Computed values

PBEsol run on AuAs3O8 [#12] (remark: doubtful) finished: harmonic average of the effective mass of holes over crystal directions = 3.402 m_0
mBJ run on Ga2Al4P5As [#8], +3% biaxial strain in the (001) plane finished: harmonic average of the effective mass of holes over crystal directions = 0.360 m_0
PBEsol run on Rb5AuO2Se [#123] (remark: doubtful) finished: harmonic average of the effective mass of holes over crystal directions = 1.958 m_0
PBEsol+D3 run on C6H6AlIO2 [#2] (remark: doubtful) finished: harmonic average of the effective mass of holes over crystal directions = 2.776 m_0
mTASK run on Rb2PbI4 [#12] finished: harmonic average of the effective mass of holes over crystal directions = 1.299 m_0
r²SCAN run on BaCa3Mg4Bi4H4 [I4mm] finished: harmonic average of the effective mass of holes over crystal directions = 0.285 m_0, GH = 23.09 GPa, modulus of elasticity (Hill average) = 57.25 GPa, single-crystal elastic constant C11 = 69.40 GPa, single-crystal elastic constant C12 = 28.05 GPa
OFR2 run on MgSc2SiO6 [#148] (remark: doubtful) finished: harmonic average of the effective mass of holes over crystal directions = 1.103 m_0
PBEsol run on Ag2CdSiSe2Te2 [#5] finished: harmonic average of the effective mass of holes over crystal directions = 0.331 m_0
rev-vdW-DF2 run on α-GeSe [Pnma], +1.5% uniaxial strain along [010] finished: harmonic average of the effective mass of holes over crystal directions = 0.316 m_0, E_strained − E_unstrained = 0.743 meV per atom, uniaxial stress (+ tensile, − compressive) = 0.648 GPa
r2SCAN+D3(BJ) run on Cl [#61], at 4 GPa finished: harmonic average of the effective mass of holes over crystal directions = 1.645 m_0
AK13 run on Na2Al2SeS3 [#5] (remark: doubtful) finished: harmonic average of the effective mass of holes over crystal directions = 2.461 m_0
rev-vdW-DF2 run on In5GaSe6 [#8], -1% biaxial strain in the (001) plane finished: harmonic average of the effective mass of holes over crystal directions = 0.117 m_0, E_strained − E_unstrained = 1.458 meV per atom, mean biaxial stress (tension positive) = -0.785 GPa